| Formula | Symmetry | Case | Theory | Theoretical energy band gap [eV] |
|---|---|---|---|---|
| AuCuSn2 | P-3m1 | (10-10)-oriented surface, 3.7 Å thick film | GGA-PBEsol | 0.00 |
| CaLa4Zn5 | P4/mmm | (101) surface, 10.8 Å film | r2SCAN+rVV10 | 0.00 |
| Ga5PAs3Sb | Imm2 | (010)-oriented surface, 6.1 Å thick film | r²SCAN | 0.16 |
| Pb2CdSSe2 | I4mm | - | WC | 0.00 |
| PtAu3 | Pmmm | (110) surface, 7.0 Å film | HSE | 0.00 |
| PbTe3 | P4/nmm | (100)-oriented surface, 6.7 Å thick film | HSE12 | 0.00 |
| IrZn8 | I4/mmm | (100)-oriented surface, 4.1 Å thick film | HISS | 0.00 |
| Pd5AuAl6 | P2/m | (001)-oriented surface, 6.5 Å thick film | HSE | 0.00 |
| Ti4AuZn | P4/mmm | (110)-oriented surface, 8.5 Å thick film | BLYP | 0.00 |
| GdGa2 | P6/mmm | (11-20)-oriented surface, 4.2 Å thick film | PBEsol+SOC | 0.00 |
| CaLa2Pd | - | film, in (100) orientation,, about 11 Å thick, orientation given in the ordered crystal's axes, with strontium in place of the outermost calcium | HSE12s | 0.00 |
| Co5PdNi6 | Cmmm | (010)-oriented surface, 5.2 Å thick film | PBEsol+DMFT | 0.00 |